{"formula": "cubic BeNi", "sg": "Pm3̄m", "case": "(110) surface, 7.3 Å film", "xc": "r2SCAN+rVV10", "E_vac − E_F [eV]": 5.2}
{"formula": "orthorhombic SrCaPt₂Cd", "sg": "Imm2", "case": "(010) surface, 11.7 Å film", "xc": "PBE", "E_vac − E_F [eV]": 3.2}
{"formula": "hexagonal ordered Cd₀.₅Zn₀.₅", "sg": "P6̄m2", "case": "(112̄0) surface, 10.2 Å film", "xc": "PW91", "E_vac − E_F [eV]": 4.0}
{"formula": "molybdenum ditelluride", "case": "neutral Te vacancy (site 2 of 2) in a sheet, 36-atom cell", "xc": "PBE", "E_vac − E_F [eV]": 4.6}
{"formula": "monoclinic TaMo₂S₅Se", "sg": "Cm", "case": "atomically thin sheet, 1 layer", "xc": "PBE+D3(BJ)", "remark": "doubtful", "E_vac − E_F [eV]": 5.8}
{"formula": "LaAgAl3", "sg": "I4mm", "case": "(100) surface, 13.1 Å film", "xc": "LDA", "E_vac − E_F [eV]": 4.1}
{"formula": "LiAg₂", "case": "(001) slab, about 14 Å thick ({0001} on the underlying hexagonal axes)", "xc": "PBEsol", "E_vac − E_F [eV]": 4.1}
{"formula": "Fe3Ni2", "sg": "I4/mmm", "case": "(110) surface, 3.5 Å film", "xc": "PBEsol", "E_vac − E_F [eV]": 4.3}
{"formula": "cubic V₄GaS₈", "case": "(001) surface, 9.6 Å film", "xc": "PBEsol", "E_vac − E_F [eV]": 5.2}
{"formula": "tetragonal BaCu₂PAs", "sg": "I4mm", "case": "(100) surface, 4.1 Å film", "xc": "PBEsol", "E_vac − E_F [eV]": 4.5}
{"formula": "trigonal TaMoN₂", "sg": "P3̄m1", "case": "(101̄0) surface, 10.0 Å film", "xc": "optB88-vdW", "E_vac − E_F [eV]": 4.5}
{"formula": "Sn2S2TeSe", "case": "sheet", "xc": "PBEsol", "remark": "doubtful", "E_vac − E_F [eV]": 5.5}
{"formula": "tetragonal RuCoAl₂", "sg": "P4/mmm", "case": "(110) surface, 6.2 Å film", "xc": "PBEsol", "E_vac − E_F [eV]": 4.9}
{"formula": "HfPtSe₂Te₂", "case": "Zr substitutional on Hf in a sheet, 1 in 6", "xc": "PBEsol", "remark": "doubtful", "E_vac − E_F [eV]": 4.4}
{"formula": "TaMoS₄", "case": "atomically thin sheet", "xc": "PBEsol", "E_vac − E_F [eV]": 5.9}
{"formula": "Fe₃Co", "case": "(010) slab, about 8 Å thick ({110} on the underlying cubic axes), with Mn for the outermost Co", "xc": "PBE", "E_vac − E_F [eV]": 4.7}
{"formula": "trigonal AuCoAs₂", "sg": "P3̄m1", "case": "(112̄0) surface, 7.7 Å film", "xc": "r2SCAN", "E_vac − E_F [eV]": 5.0}
{"formula": "trigonal Au₃AgIn", "sg": "P3m1", "case": "(112̄0) surface, 6.9 Å film", "xc": "PBE", "E_vac − E_F [eV]": 4.6}
{"formula": "tetragonal ThRh₂Si₂", "sg": "I4/mmm", "case": "(100) surface, 8.1 Å film", "xc": "r2SCAN", "E_vac − E_F [eV]": 4.1}
{"formula": "orthorhombic CoNiGe₂", "sg": "Pmc2₁", "case": "(010) surface, 17.9 Å film", "xc": "LDA", "E_vac − E_F [eV]": 4.5}
{"formula": "monoclinic NbWSe₄", "sg": "C2/m", "case": "atomically thin sheet, 2 layers", "xc": "r2SCAN+rVV10", "E_vac − E_F [eV]": 5.6}
{"formula": "V₂CB", "case": "(110) slab, about 8 Å thick ({100} on the underlying cubic axes), with Nb for the outermost V", "xc": "PBE", "E_vac − E_F [eV]": 4.1}
{"formula": "umangite (Cu₃Se₂)", "case": "(100) surface, 12.5 Å film", "xc": "PBE", "E_vac − E_F [eV]": 5.3}
{"formula": "Mo3Ag2", "sg": "C2/m", "case": "(100) surface, 13.6 Å film", "xc": "PBEsol", "E_vac − E_F [eV]": 4.1}